* adsorbate-free Co(0001), surface Co atom (bonded to 9 Co, and to 2 C of the adsorbate; 0.1 Å above the adsorbate-free surface's top heavy atom; one of 2 alike) beside intact adsorbed pyrrole, adsorbate coverage of 1.19 per nm²: PBEsol ΔSCF on r2SCAN+rVV10 geometries (remark: its lab check passed, but had no case like this; its calibration, in a metal, may not carry over; about the mean of a spin-split line) Co 2p3/2 core-electron binding energy (CEBE) from EF on a scale anchored to one measured line 778.29 eV
* clean Si-Co-Si trilayer-terminated CoSi2(111), surface Co atom (bonded to 7 Si, and to N of the adsorbate; 1.3 Å below the adsorbate-free surface's top heavy atom) beside intact adsorbed NO, adsorbate coverage of 0.91 per nm²: RPBE ΔSCF on r2SCAN+rVV10 geometries (remark: its lab check passed, but had no case like this; its calibration, in a metal, may not carry over) Co 2p3/2 core-electron binding energy (CEBE) from EF on a scale anchored to one measured line 778.64 eV